DFT results

According to DFT-PBEsol, CuGeSiTi (No. 129) has a bulk modulus of 140 GPa.

At the DFT-PBEsol level, the (001) Ca2GeS4 surface (No. 70) (3.8 Å film) shows an electron affinity of 3.7 eV.

According to GAM, a sheet of ordered NiSe0.5S1.5 has an electron affinity of 5.1 eV.

At the DFT-r2SCAN level, H4K2Mg (No. 139) shows a formation energy of -0.4 eV per atom.

According to vdW-DF3-opt1, the neutral B interstitial in CaCu2Ge (No. 194) (32-atom cell) has a density of states within about 0.4 eV of the Fermi level of 0.359 states/eV per atom.

At the mBEEF level, the (100) HfNiPtZn surface (No. 119) (9.9 Å film) shows a work function of 4.4 eV.

According to DFT-r2SCAN, a vanadium atom occupying a Ni lattice site in epsilon-FeSi-type NiSi (1 in 16) has a substitution energy of -0.7 eV.

According to PBEsol+DMFT, the (110) surface of VNiGa (I4mm) (7.5 Å film) has a largest lasting moment of a d shell in the paramagnet of 0.868 μB, a largest instantaneous moment of a d shell of 2.133 μB and a mass enhancement of the quasiparticles of 1.605.

According to DFT-r2SCAN, the (001) Ni2Si4Ti3 surface (No. 12) (20.4 Å film) has a work function of 3.9 eV.

According to DD-PBE0, MgCd5S6 (P3m1) has a calculated widest gap near the Fermi level of 2.725 eV and a calculated gap between filled and empty levels of 2.725 eV.

At the DFT-HSE06 level, a Cd atom occupying a Mg lattice site in In2MgPo4 (No. 82) (1 in 5) (remark: doubtful: it includes the strain energy of another functional's geometry) shows a substitution energy of 0.6 eV.

At the DFT-PBEsol level, a neutral missing La atom in As3Ba2La4N2 (No. 139) (33-atom cell, from the pure elements) shows a formation energy of 2.4 eV.

According to DFT-PBEsol, C substituting for N in CsBiN (C2/m) (1 in 8) has a density of states within about 0.4 eV of the Fermi level of 0.507 states/eV per atom.

At the DFT-r2SCAN level, Au substituting for Cu (site 3 of 4) in MgY3Cu8 (Cm) (1 in 24) shows a substitution energy of -0.9 eV.

According to DFT-HSE06, the (11-20) F3Na surface (No. 166) (7.4 Å film) has a surface energy of 0.2 J/m².

At the DFT-r2SCAN level, Pd5Sn (No. 155) shows a formation energy of -0.3 eV per atom.

At the HISS level, the (11-20) S2TeZn3 surface (No. 156) (5.9 Å film) shows a calculated smallest direct gap of 3.329 eV.

At the LAK level, the (11-20) surface of InAl4P4As (R3m) (5.9 Å film) shows an electron affinity of 4.8 eV.

At the HISS level, a neutral missing Ag atom (site 6 of 7) in Ag7Pt5 (No. 6) (36-atom cell) shows a density of states within about 0.4 eV of the Fermi level of 0.312 states/eV per atom.

At the DFT-r2SCAN level, Cu3NiV4O14 (P1) shows a shear modulus (Hill average) of 31.61 GPa, a Young's modulus (Hill average) of 84.68 GPa, a largest spin moment on one atom of 1.644 μB, a Poisson's ratio (Hill average) of 0.340, a longitudinal speed of sound in a polycrystal of 5.798 km/s and a transverse speed of sound in a polycrystal of 2.858 km/s.

According to DFT-PBEsol, Bi2HfSi2Zr (No. 99) has a density of states within about 0.4 eV of the Fermi level of 0.391 states/eV per atom.

At the PET-OMat-S (machine-learned potential) level, Cr3CN (Cmcm) shows a shear modulus (Hill average) of 130.3 GPa, a Young's modulus (Hill average) of 341.6 GPa, a Poisson's ratio (Hill average) of 0.310, a longitudinal speed of sound in a polycrystal of 8.308 km/s, a transverse speed of sound in a polycrystal of 4.358 km/s and an elastic Debye temperature of 702.7 K.

At the DFT-HSE06 level, the (010) AgCl7Rb2 surface (No. 12) (10.3 Å film) shows a surface energy of 0.1 J/m².

At the r2SCAN+D3(BJ) level, Sc substituting for Ba in BaCaO2 (Pnma) (1 in 8) shows a net spin moment of the cell of 1 μB and a largest spin moment on one atom of 0.065 μB.